Calculated properties

FePd3H (Pm-3m) by r2SCAN meta-GGA → D_calc 10.29 g/cc, decomposition energy ΔEd (compound minus competing phases) 15 meV per atom, crystal binding energy relative to isolated atoms 3.99 eV/atom, Fermi-level density of states 0.26 per eV per atom
YUAs2 (R-3m) by DFT (PBE) → D_calc 8.11 g/cc, decomposition energy ΔEd (compound minus competing phases) -10 meV per atom, crystal binding energy relative to isolated atoms 5.26 eV/atom, Fermi-level density of states 0.71 per eV per atom
TiNi4P2 (P42/mnm) by r2SCAN meta-GGA → D_calc 7.09 g/cc, decomposition energy ΔEd (compound minus competing phases) 10 meV per atom, crystal binding energy relative to isolated atoms 5.02 eV/atom, Fermi-level density of states 0.73 per eV per atom
Cd2MnUO6 (C2/c) by PBE+U → D_calc 6.90 g/cc
BiCdO2I (P21/m) by r2SCAN+rVV10 → D_calc 7.30 g/cc, decomposition energy ΔEd (compound minus competing phases) -4 meV per atom, crystal binding energy relative to isolated atoms 3.40 eV/atom
L10 NiPd (P4/mmm) by DFT (PBE) → D_calc 10.34 g/cc, decomposition energy ΔEd (compound minus competing phases) 31 meV per atom, crystal binding energy relative to isolated atoms 4.20 eV/atom, Fermi-level density of states 1.73 per eV per atom
Ag2S (disilver sulfide) (P4212) by r2SCAN+D4 → D_calc 6.55 g/cc, decomposition energy ΔEd (compound minus competing phases) 28 meV per atom [expt.: Ag2S (α, monoclinic, P21/c): density = 7.3 g/cm³]
Ca2OsH6 (Fm-3m) by r2SCAN meta-GGA → D_calc 4.89 g/cc, decomposition energy ΔEd (compound minus competing phases) -257 meV per atom, crystal binding energy relative to isolated atoms 3.63 eV/atom
Rb2NiPdF6 (P63/mmc) by r2SCAN+U → D_calc 4.91 g/cc, decomposition energy ΔEd (compound minus competing phases) 6 meV per atom
Pd4AuHg2Sn (P4/mmm) by r2SCAN meta-GGA → D_calc 13.82 g/cc, decomposition energy ΔEd (compound minus competing phases) 23 meV per atom, crystal binding energy relative to isolated atoms 3.30 eV/atom, Fermi-level density of states 0.39 per eV per atom
Cr4SiB4 (P42/mmc), spin-paired calculation by DFT (PBE) → D_calc 5.94 g/cc, crystal binding energy relative to isolated atoms 5.58 eV/atom, Fermi-level density of states 0.60 per eV per atom
KBSe3 (Cc) by r2SCAN+rVV10 → D_calc 3.82 g/cc, decomposition energy ΔEd (compound minus competing phases) 7 meV per atom, crystal binding energy relative to isolated atoms 3.71 eV/atom
Ti4FeGeSb2 (I4/mcm), no spin by r2SCAN meta-GGA → D_calc 7.05 g/cc, crystal binding energy relative to isolated atoms 4.45 eV/atom, Fermi-level density of states 1.727 per eV per atom
Si(CN)Br3 (R3m) by r2SCAN+D4 → D_calc 2.58 g/cc, decomposition energy ΔEd (compound minus competing phases) 344 meV per atom
Sc3Hg4C (Immm) by r2SCAN meta-GGA → D_calc 9.94 g/cc, decomposition energy ΔEd (compound minus competing phases) -5 meV per atom, crystal binding energy relative to isolated atoms 3.11 eV/atom, Fermi-level density of states 0.44 per eV per atom
Li3Ni4MnO8 (P1) by r2SCAN meta-GGA → D_calc 5.27 g/cc, decomposition energy ΔEd (compound minus competing phases) 11 meV per atom, crystal binding energy relative to isolated atoms 4.74 eV/atom
Cs5Ni2Cl9 (C2/m) by r2SCAN+U → D_calc 3.46 g/cc
Am2O2(CN2) (P-3m1) by r2SCAN meta-GGA → D_calc 8.71 g/cc, decomposition energy ΔEd (compound minus competing phases) -64 meV per atom, crystal binding energy relative to isolated atoms 5.86 eV/atom
Ta3Ni2Si3 (Cmcm), spin-paired calculation by DFT (PBE) → D_calc 11.04 g/cc, crystal binding energy relative to isolated atoms 6.61 eV/atom, Fermi-level density of states 0.44 per eV per atom
La3Pt2Sn3 (P-62m) by r2SCAN meta-GGA → D_calc 9.10 g/cc, decomposition energy ΔEd (compound minus competing phases) 74 meV per atom, crystal binding energy relative to isolated atoms 5.14 eV/atom, Fermi-level density of states 0.50 per eV per atom
Na2AgO2 (Immm) by r2SCAN meta-GGA → D_calc 4.20 g/cc, decomposition energy ΔEd (compound minus competing phases) 68 meV per atom, crystal binding energy relative to isolated atoms 3.12 eV/atom
BaSi3P2S4 (P21) by r2SCAN+rVV10 → D_calc 3.01 g/cc, crystal binding energy relative to isolated atoms 4.53 eV/atom
BaPd5 (P6/mmm) by r2SCAN meta-GGA → D_calc 9.58 g/cc, crystal binding energy relative to isolated atoms 4.12 eV/atom, Fermi-level density of states 0.91 per eV per atom [expt.: density = 9.66 g/cm³ (CaCu5 type, X-ray density, X-ray powder diffraction)]
RbTlH2 (Cmcm) by r2SCAN meta-GGA → D_calc 4.97 g/cc, decomposition energy ΔEd (compound minus competing phases) 49 meV per atom, crystal binding energy relative to isolated atoms 1.96 eV/atom, Fermi-level density of states 0.01 per eV per atom